DFT results

BEEF-vdW gives a Ta_Zr center in BiScZr (I4/mmm) (substitution level 1/10) (remark: doubtful: it includes the strain energy of another functional's geometry) an energy of substitution of 0.87 eV.
SevenNet-0+D3(BJ) (machine-learned potential) gives Cl substituting for Se (next to 3 Ti) in TiSn2S2Se4 (P-3m1) (1 in 16) an energy of substitution of -1.01 eV.
DFT (r2SCAN) predicts that an In_Al center (site 3 of 4) in AlGaP2 (P3m1) (substitution level 1/16) has an energy of substitution of 0.93 eV.
optB86b-vdW gives an Ag_Mg center in MgPt2W (P4/mmm) (substitution level 1/8) (remark: doubtful: it includes the strain energy of another functional's geometry) an energy of substitution of 0.84 eV.
PET-MAD-S 1.6 (machine-learned potential) predicts that an Y_Au center in L12 AuCu3 (substitution level 1/8) has an energy of substitution of 0.41 eV.
DFT-PBEsol predicts that a Mo_W center in C4Ti2VW (P-1) (substitution level 1/4) has an energy of substitution of 0.04 eV.
PET-OMat-S (machine-learned potential) gives a Co_Mn center in B4MnTa (P6/mmm) (substitution level 1/8) an energy of substitution of 1.07 eV.
vdW-DF3-opt2 predicts that Sc substituting for Ca in Ba2SrCa (F-43m) (1 in 8) (remark: doubtful: it includes the strain energy of another functional's geometry) has an energy of substitution of 1.01 eV.
SevenNet-l3i5 (machine-learned potential) predicts that a Cd_Bi center in a sheet of Bi2In2Sb2Te9 (substitution level 1/4) has an energy of substitution of 0.05 eV.
DFT-PBEsol gives a Ta_Sn center in Cu3Au-type Ni3Sn (substitution level 1/8) an energy of substitution of -0.86 eV.
DFT (r2SCAN) gives a Bi_As center in AsLa2Pt3 (Fmmm) (substitution level 1/6) an energy of substitution of 1.56 eV.
SevenNet-0+D3(BJ) (machine-learned potential) predicts that a Fe_Zn center (site 1 of 3) in CdSe6Zn5 (C222) (substitution level 1/10) has an energy of substitution of 1.31 eV.
r2SCAN+D3(BJ) gives a Cl_Se center (site 4 of 6) in Pt5Se6Te4 (P3m1) (substitution level 1/18) an energy of substitution of 0.26 eV.
r2SCAN+SOC predicts that Si substituting for Al (site 2 of 6) in AgCu3Al6 (P3m1) (1 in 18) has an energy of substitution of 1.00 eV.
vdW-DF-C09 gives a Ba_La center in AsLaPt (P-6m2) (substitution level 1/12) (remark: doubtful: it includes the strain energy of another functional's geometry) an energy of substitution of 0.83 eV.
DFT-PBEsol predicts that a Te_Cl center (next to 1 Ag) in double perovskite AgAuCl6Cs2 (I4/mmm) (substitution level 1/24) (remark: doubtful) has an energy of substitution of 2.71 eV.